Computed values

Rh4NiZn (C2/m), (010) surface, 3.9 Å film | DFT (LDA) | spin polarisation near the Fermi level: -11.98 % | largest spin moment on one atom: 0.392 μB
(001)-oriented Ni$_4$ZnO$_5$ surface (Immm, No. 71), 21.9 Å film | DFT-PBEsol (remark: not the ground state; doubtful: the cells may be in different spin or electronic states, so their differences needn't come from the stated change) | surface energy: 1.19 J/m²
MgNi6Ge6 (P6/mmm), (10-11) surface, 11.4 Å film | HISS | calculated band gap: 0.00 eV
(110)-oriented Y$_6$AsN$_2$S$_2$ surface (C2/m, No. 12), 10.6 Å film | DFT (LDA) | calculated band gap: 0.00 eV
(11-20)-oriented CsErS$_2$ surface (R-3m, No. 166), 4.0 Å film | DFT-r2SCAN (remark: doubtful: it includes the strain energy of another functional's geometry) | surface energy: 0.13 J/m²
Cs$_2$PdH$_4$ (P4$_2$/mnm, No. 136) | DFT-PBEsol | bulk modulus: 13 GPa
(11-20)-oriented Y$_3$C surface (R-3m, No. 166), 5.3 Å film | optB88-vdW | work function: 3.08 eV
Pd2AsSe (P21/c), (001) surface, 8.5 Å film | DFT-HSE06 | calculated band gap: 0.00 eV
(11-20)-oriented Zr$_3$MoAl$_2$N$_2$ surface (P3m1, No. 156), 4.8 Å film | DFT (LDA) | work function: 3.65 eV
(100)-oriented LaGaAl$_3$ surface (I4mm, No. 107), 4.3 Å film | DFT-HSE06 | work function: 4.14 eV
(100)-oriented Ta$_2$InSe$_2$S$_2$ surface (Imm2, No. 44), 6.8 Å film | TM | electron affinity: 4.33 eV
NbCo$_3$NiAg (R3m, No. 160) | DFT-PBEsol | bulk modulus: 218 GPa
LaRh$_2$GaGe (I4mm, No. 107), In incorporated on the Ga sublattice (In$_{\mathrm{Ga}}$), 1 in 5 | SCAN+rVV10 (remark: doubtful: it includes the strain energy of another functional's geometry) | substitution energy: 0.98 eV
(11-20)-oriented InBiTe$_2$ surface (R-3m, No. 166), 4.5 Å film | DFT-PBEsol | ionization potential: 4.30 eV
paramelaconite (Cu$_4$O$_3$), Br incorporated on the O sublattice (Br$_{\mathrm{O}}$) (site 1 of 2), 1 in 12 | DFT-r2SCAN | density of states within about 0.4 eV of the Fermi level: 0.407 states/eV per atom | spin polarisation near the Fermi level: 2.74 % | net spin moment of the cell: 5.46 μB | largest spin moment on one atom: 0.586 μB
Cs$_2$PdTe$_2$ (Immm, No. 71) | DFT-PBEsol (remark: without LO-TO splitting) | highest zone-center phonon frequency: 200 cm⁻¹
Y$_3$Pd$_2$Zn (P-3m1, No. 164), neutral missing Y atom (v$_{\mathrm{Y}}$) (next to 7 Pd, 6 Y and 1 Zn), 36-atom cell | DFT-r2SCAN | mean outward shift of the defect site's first shell of neighbours: 0.031 Å | largest shift of a host atom: 0.530 Å
FrGaP (Immm, No. 71), Si incorporated on the P sublattice (Si$_{\mathrm{P}}$), 10% Si | HSE12 | density of states within about 0.4 eV of the Fermi level: 0.120 states/eV per atom
MnPt2Se6, neutral Se vacancy (next to 1 Mn and 2 Pt) in a sheet, 27-atom cell | DFT-PBEsol | largest spin moment on one atom: 3.191 μB
SnGe$_{11}$ (R3, No. 146), As incorporated on the Ge sublattice (As$_{\mathrm{Ge}}$) (site 2 of 7), 1 in 44 | N12 | density of states within about 0.4 eV of the Fermi level: 0.149 states/eV per atom
(101)-oriented La$_2$Cu$_2$Ga surface (P4/mbm, No. 127), 7.0 Å film | DFT-PBEsol | work function: 2.92 eV
ordered Hf$_{0.6}$Zr$_{0.4}$S$_{0.2}$Se$_{1.8}$ (P3m1, No. 156), neutral missing Se atom (v$_{\mathrm{Se}}$) (site 8 of 9), 45-atom cell, from the pure elements | rVV10 (remark: doubtful) | formation energy: 3.36 eV
As$_2$SSe$_2$ (P-1, No. 2) | PBEsol+D3(BJ) | calculated widest gap near the Fermi level: 0.366 eV | calculated gap between filled and empty levels: 0.366 eV [measured: As2SSe2 (amorphous): optical gap 1.62 eV (298 K, photon energy where absorption coefficient is about 8 cm-1, optical transmission)]
Ga$_2$Al$_4$N$_3$P$_3$ (P3m1, No. 156), Te incorporated on the P sublattice (Te$_{\mathrm{P}}$) (next to 4 Ga), 1 in 12 | DFT-r2SCAN | calculated gap between filled and empty levels: 0.000 eV
Ca3Pd2In3Ge (P31m), neutral Ca interstitial, 27-atom cell | vdW-DF2 | density of states within about 0.4 eV of the Fermi level: 0.441 states/eV per atom
TaMoN (P4/nmm), (110) surface, 6.5 Å film | DFT-PBEsol | surface energy: 2.65 J/m²
FeCo$_2$Ni$_2$ (I4mm, No. 107), Ru incorporated on the Co sublattice (Ru$_{\mathrm{Co}}$) (next to 8 Co and 4 Fe), 1 in 18 | DFT-PBEsol | substitution energy: 0.69 eV
BaPdTe, (110)-oriented slab, about 11 Å thick (on the ordered crystal's own axes), with Sr for the outermost Ba | DFT-HSE06 | calculated band gap: 1.13 eV
rhombohedral NdOF | DFT-PBEsol | net magnetic moment: 1.00 μB per atom
AgIn$_2$Sn$_2$ (I4mm, No. 107) | PET-OMat-S (machine-learned potential) | formation energy: 0.01 eV per atom
AgHg2AlTe4 (I-42m) | r2SCAN+D3(BJ) (remark: doubtful) | mean electronic relative permittivity: 10.52 | long-wavelength refractive index (mean over directions): 3.243
Hf2Nb2Ti3C7 (R-3m) | optB88-vdW | density of states within about 0.4 eV of the Fermi level: 0.226 states/eV per atom